DFT results

- KNaCdS2 (I-4m2): HSE06 (remark: doubtful: it includes the strain energy of another functional's geometry) formation energy -1.00 eV atom⁻¹
- tetragonal ZnCs2Cl5 (#123): MS-B86bl formation energy -1.27 eV atom⁻¹
- Mg3Hg2SSe4 (R3m): r2SCAN+SOC formation energy -1.01 eV atom⁻¹
- orthorhombic ordered Sb0.5As1.5Ga0.5Al0.5 (#20): PBEsol formation energy -0.04 eV atom⁻¹
- trigonal Al4YZn (#164): PET-OMat-S (machine-learned potential) formation energy -0.19 eV atom⁻¹
- orthorhombic LiSi2P3 (#44): r2SCAN formation energy -0.37 eV atom⁻¹
- trigonal ordered ZrPtSe3.5Te0.5 (#156): HSE06+D3(BJ) formation energy -0.99 eV atom⁻¹
- CuAl2 (Cmmm): HSE06 formation energy -0.05 eV atom⁻¹; vs measured: CuAl2 (I4/mcm): formation enthalpy -9.75 kcal/mol, or -0.141 eV/atom (298 K)
- ZrTiW2Si2 (P4mm): r2SCAN formation energy -0.49 eV atom⁻¹
- CaMg3C6 (Pm): r2SCAN formation energy -0.06 eV atom⁻¹
- Ba4SeTe3 (Cmmm): PET-MAD-S 1.6 (machine-learned potential) formation energy -2.22 eV atom⁻¹
- rhombohedral IrCsS2 (#160): r2SCAN formation energy -0.81 eV atom⁻¹
- monoclinic TlNa2KBr2Cl2 (#10): HSE06 formation energy -1.65 eV atom⁻¹
- trigonal PbSi4C4Sn (#156): PET-OMat-S (machine-learned potential) formation energy 0.21 eV atom⁻¹
- WNi4Al3 (I4/mmm): WC (remark: doubtful: it includes the strain energy of another functional's geometry) formation energy -0.42 eV atom⁻¹
- orthorhombic In4NAs3 (#25): rMS-RPBEl formation energy -0.01 eV atom⁻¹
- BaCuAl6 (P4/mmm): rSCAN formation energy -0.24 eV atom⁻¹
- tetragonal V2LaSi2C (#123): PBEsol formation energy -0.67 eV atom⁻¹
- rhombohedral CsIF6 (#148): PET-MAD-S 1.6 (machine-learned potential) formation energy -2.08 eV atom⁻¹
- orthorhombic Ta2AlScO8 (#44): PBEsol formation energy -3.08 eV atom⁻¹
- monoclinic KSbTe2 (#15): PBEsol formation energy -0.46 eV atom⁻¹
- KAgTe (P-6m2): HSE06 formation energy -0.76 eV atom⁻¹
- MgZrIrGa (F-43m): LDA formation energy -0.60 eV atom⁻¹
- tetragonal AlGaZnS4 (#82): PBEsol formation energy -0.89 eV atom⁻¹
- tetragonal MgSrAsBr (#129): PBEsol formation energy -1.30 eV atom⁻¹
- orthorhombic Al3P2As (#44): rVV10 (remark: doubtful: it includes the strain energy of another functional's geometry) formation energy -0.61 eV atom⁻¹
- tetragonal Cd5OTe4 (#119): r2SCAN+D3(BJ) formation energy -0.57 eV atom⁻¹
- tetragonal TiCdLi2O4 (#82): r2SCAN formation energy -2.39 eV atom⁻¹
- triclinic RuCa4N4 (#2): PET-OMat-S (machine-learned potential) formation energy -0.67 eV atom⁻¹
- orthorhombic HgCd2SeTe2 (#44): r2SCAN formation energy -0.47 eV atom⁻¹
- orthorhombic ordered Ba0.5Sr0.5CaSn (#31): HSE06 formation energy -0.75 eV atom⁻¹
- monoclinic ordered KYSe1.5S0.5 (#8): PBEsol (remark: doubtful: it relaxed to a cell whose proportions differ from the given one's by over 8%) formation energy -1.78 eV atom⁻¹